## dimer-reconstructed Si(100)-(2×1) surface with each dimer atom capped by one H, etch step (*O)2(*SiH)SiF + HF(g) + H2O(g) → (*O)2SiF2 + *SiH2 + H2O(g) (HF breaking the Si-Si dimer bond, with H2O as the proton's relay; O inserted in two of its back bonds), 1.18 nm² cell
r²SCAN+rVV10 results
interatomic Si-F distance in the activated complex (bond made by the reaction): 1.68 angstrom
interatomic O-H distance in the activated complex (bond made by the reaction): 1.02 angstrom
interatomic Si-H distance in the activated complex (bond made by the reaction): 2.35 angstrom
F-H separation at the saddle point (bond broken in the reaction): 1.48 angstrom
O-H separation at the saddle point (bond broken in the reaction): 1.03 angstrom
Si–Si distance at the saddle point, bond broken by the reaction: 2.92 angstrom

## α-cristobalite SiO2(101) with 4.9 single silanols per nm², etch step (*O)3SiCl + HCl(g) → (*O)2SiCl2 + *OH (HCl breaking the Si-O back bond), 1.63 nm² cell
HSE06-D3(BJ)//r²SCAN+rVV10 results
remark: not checked against measurements
binding energy of the reactant to the surface (negative if bound): -0.36 eV
product energy relative to the separated reactants: 0.90 eV
reaction energy ΔE at the best site identified (product minus isolated reactants): 0.11 eV

## tetragonal Mo₃B₂ in P4/mbm, r2SCAN structure
PBEsol results
ballistic conductance per unit area across the (001) plane: 0.769 ×10¹⁵ S/m²
ballistic conductance per unit area across the (100) plane: 0.904 ×10¹⁵ S/m²
ballistic conductance per unit area across the (110) plane: 0.877 ×10¹⁵ S/m²
ballistic conductance per unit area across the (101) plane: 0.771 ×10¹⁵ S/m²
ballistic conductance per unit area across the (111) plane: 0.786 ×10¹⁵ S/m²

## aniline adsorbed on fluorinated monoclinic HfO2(001), with 7.6 bridging F per nm², coverage 0.95 per nm², intact
ωB97M-V//r²SCAN+rVV10 results
remark: not checked against measurements; one of several forms of this termination; the surface is metastable, as it has a lower form
adsorption energy E_ads (negative = exothermic): -1.72 eV

## lone sodium atom on a free-standing one-layer 1H-TaS₂ membrane with one vacant S column (two S atoms missing), at the transition state for passing through
rev-vdW-DF2 results
distortion energy of the sheet: 2.67 eV

## a-InGaZnO (In:Ga:Zn = 2:1:2), Zn atom (bonded to 4 O; 2.71 Å from the defect) at an O vacancy (charge +2; the missing O was bonded to 1 Ga and 3 Zn; nearest metals Ga at 2.1 Å, Zn at 2.2 Å, Zn at 2.3 Å, Zn at 2.7 Å and Zn at 3.2 Å)
r2SCAN results
remark: such values missed their lab check; a learned potential made the glass; includes a lasting rearrangement of the glass
⁶⁷Zn C_Q: -30.5 MHz
asymmetry parameter η of the electric field gradient tensor: 0.29

## cubic ruthenium monosilicide in Pm-3m
RPBE on rescaled r²SCAN geometries results
remark: not checked against measurements
bulk Sharvin conductance per unit area in the [1-21] direction at 300 K: 0.444 ×10¹⁵ S/m²

## amorphous InGaZnO₄ quenched at 270 K/ps, Zn atom (bonded to 3 O; to 4 O without the defect; 1.87 Å from the defect) at an O vacancy (charge 0; the missing O was bonded to 1 Ga and 2 Zn; nearest metals Ga at 1.5 Å, Zn at 1.7 Å, Zn at 1.9 Å, Ga at 2.7 Å and Ga at 2.7 Å)
r2SCAN results
remark: not checked against measurements; a learned potential made the glass; includes a lasting rearrangement of the glass; with the core hole its sign may differ
initial-state chemical shift of the Zn 1s binding energy from its mean in the defect-free film: 0.94 eV
initial-state ΔBE(Zn 1s) vs. the same atom without the defect: 1.03 eV

## zinc-blende GaP in F-43m, interstitial Co, in the growth that favours it most, with chemical potentials relative to the elements of -0.28 eV for Co
r²SCAN with HSE06 band edges results
remark: a lower state may be missing; not checked against measurements
ΔEf(q = +1) with the Fermi energy at the VBM: 1.28 eV
ΔEf(q = 0) with the Fermi energy at the VBM: 2.67 eV
ΔEf(q = -1) with the Fermi energy at the VBM: 4.35 eV
formation energy (EF = Eg/2): 2.41 eV

## gas-phase reaction AlHI2 → AlHI + I
a collision-limit estimate on r²SCAN-D4//PBE0-D3(BJ) with Lindemann falloff results
remark: not checked against measurements
log k upper limit (base 10, k in s⁻¹) at 300 °C and 100 Pa N₂: -17.0

## 3-layer stack of MoSi2N4 in AbBcBbA BaAcAaB AbBcBbA stacking, sites lettered from the bottom, anions in capitals
optB86b-vdW results
remark: not checked against measurements
a (fixed at the monolayer value): 2.903 angstrom
interlayer adhesion energy per interface: 29.38 meV/Å^2
potential step (top vacuum minus bottom vacuum): 0.0 mV
OOP 2D polarization (positive when pointing up): 0.000 pC/m

## rutile TiO2 with 2 Y for Ti and 2 Cl for O in 8 formula units, lowest arrangement found, stress-free, space group Imma, the ideal rutile cell's axes a ≤ b, single domain at 0 K and fixed strain
PBEsol results
remark: the same calculation in r2SCAN+rVV10 missed its lab check; undoped rutile TiO2 comes out much too soft
secant permittivity along b between ±1 MV/cm: 73.1
b-axis polarization induced by an electric field of 1 MV/cm: 6.39 μC cm⁻²
stored energy density U under an electric field of 1 MV/cm along b: 3.11 J/cm³

## NO adsorbed on Co/Si-terminated CoSi(100), 1.17 nm² cell
r²SCAN+rVV10//rev-vdW-DF2 results
remark: not checked against measurements; lies above a mixture of thinner and denser layers in rev-vdW-DF2; the slab's lower magnetic state isn't used
mean adsorption energy (per adsorbate, negative for favorable adsorption) at a surface density of 11.9 nm⁻²: -1.50 eV

## gas-phase reaction CHCCHCHCCH → CHCCCCCH + H2
optB88-vdW//PBE0-D3(BJ) results
remark: not checked against measurements
molar enthalpy of reaction at 298 K: 132.6 kJ mol⁻¹

## zeta-niobium pentoxide, Ruᵢ, with the pure elements as reservoirs
rev-vdW-DF2 with HSE06 band edges results
remark: a lower state may be missing; not checked against measurements
formation energy (EF = Eg/2): -0.59 eV
favoured charge state with the Fermi energy at the middle of the band gap: 2 e

## pristine (0001) facet of α-phase Al₂O₃, Si atom (bonded to 3 H and N; one of 2 alike) of intact adsorbed trisilylamine, coverage 0.73 per nm²
r²SCAN+rVV10 results
remark: at best metastable, as a reacted form is lower
minimum bond distance r_min(Si–H): 1.48 angstrom
d_max(Si–H): 1.49 angstrom
d(Si–N): 1.77 angstrom
height relative to the topmost heavy atom of the surface before adsorption: 3.1 angstrom

## rock salt Al0.83Sc0.17N with compensating vacancies on 2.08% of the cation sites and compensating vacancies on 2.08% of the N sites, stress-free, one quasi-random Al39Sc8N47 cell
r²SCAN+rVV10 results
remark: this method missed its lab check
relative energy with respect to the wurtzite phase: 154.9 meV per formula unit

## protolytic elimination of HF from WOF₄ + CH₃OH to form WO(CH₃O)F₃ in the gas phase
transition-state theory with Eckart tunneling on CCSD(T)//ωB97X-D3(BJ) results
remark: the same calculation in ωB97M-V missed its lab check on rates; its basis overbinds saddles with such heavy atoms, so the barrier is probably too low
decadic logarithm of the reaction rate constant in cm³ per molecule per second at 100 °C in the high-pressure limit: -13.6
decadic logarithm of the reaction rate constant in cm³ per molecule per second at 200 °C in the high-pressure limit: -13.7
decadic logarithm of the reaction rate constant in cm³ per molecule per second at 300 °C in the high-pressure limit: -13.7
decadic logarithm of the reaction rate constant in cm³ per molecule per second at 400 °C in the high-pressure limit: -13.7

## amorphous Si3N4 with 4.3 NH2 and 4.3 NH per nm², triethylaluminium adsorbed, 1.16 nm² cell, gas at 10 Pa
transition-state theory on ωB97M-V//r²SCAN+rVV10 results
remark: not checked against measurements; one patch of a glass that a learned potential made; the slab has a lower form
log10(equilibrium coverage) of the molecularly adsorbed species at 250 °C, as a fraction of sites and with reactions neglected: 0.0

## gas-phase reaction InEt2 → InEt + Et
a collision-limit estimate on r²SCAN-D4//PBE0-D3(BJ) results
remark: not checked against measurements
log10 of an upper bound on the high-pressure rate constant in s⁻¹ at 200 °C: 8.7
log10 of an upper bound on the high-pressure rate constant in s⁻¹ at 300 °C: 10.5
log10 of an upper bound on the high-pressure rate constant in s⁻¹ at 400 °C: 11.7

## gas-phase negative ion formation via e⁻ + TeI₃ → TeI₂⁻ + I
CCSD(T)//ωB97X-D3(BJ) results
remark: not checked against measurements
thermochemical threshold Eth(0 K): -2.13 eV

## C54 titanium disilicide in Fddd, P_Si–V_Si complex, in the lowest form on its migration path
RPBE results
remark: a rival form or path lies close; not checked against measurements
lowest principal elastic dipole moment (positive sign: defect expands the lattice): -3.4 eV
second-largest principal component of the elastic dipole tensor (positive if the defect expands the lattice): -2.2 eV
largest eigenvalue of the defect force-dipole tensor (positive when the defect expands the lattice): -1.3 eV

## Mo/o-Hf₀.₅Zr₀.₅O₂/Mo stack in short circuit ((001)-oriented Pca2_1 film, (110)-oriented metal), 8 cation planes thick, ordered alloy, bcc Mo strained to fit the film, abrupt single-domain model, polarization counted from cubic fluorite, with 1/2 H added for each outermost cation at its top interface, polarized toward the top interface
PBEsol on r²SCAN+rVV10 geometries results
remark: the same calculation in HSE06 missed its lab check
electron barrier height for polarization directed away from the interface: 1.45 eV
n-type Schottky barrier with polarisation pointing towards the interface: 1.56 eV
hole Schottky barrier height with polarization pointing away from the interface: 2.59 eV
p-type SBH (polarization into the interface): 2.48 eV

## interstitial H in amorphous In-Ga-Zn oxide (In:Ga:Zn = 4:2:3), mean over sites
r2SCAN results
remark: a learned potential made the glass; not checked against measurements; leaves out levels buried in the valence band, so may be too shallow; some of its traps are shallow in r2SCAN, and may ionise in a larger cell
filled Kohn-Sham defect level relative to the conduction band minimum (charge -1, as a hydroxyl beside two trapped electrons): -0.17 eV